ωB97M-V/C-PCM//B3LYP-D4 run on Si-O bond breaking by HF(aq) plus H3O⁺(aq) in SiO2 modeled as a SiF3-OSi(OH)3 cluster, 3 additional explicit water molecules, 1 M preassociated etchant, associative pathway (remark: this method missed its lab check) finished: G_rel of the reactant complex (RC) at 25 °C, with the infinitely separated reactants set to zero = 28.9 kJ/mol, ΔG‡(TS1) vs. separated reactants (Si–F formation, 25 °C) = 43.6 kJ/mol, relative Gibbs energy of intermediate 1 (adduct, 25 °C, separated reactants = 0) = 33.1 kJ/mol, ΔG_TS2 relative to the free reactants (Si-O bond forming, T = 25 °C) = 52.1 kJ/mol, Gibbs energy ΔG of the 2nd intermediate (addition complex) relative to the infinitely separated reactants at 25 °C = 41.2 kJ/mol, Gibbs free energy change at 25 °C from the isolated reactants to the third transition state (transfer of hydrogen) = 46.4 kJ/mol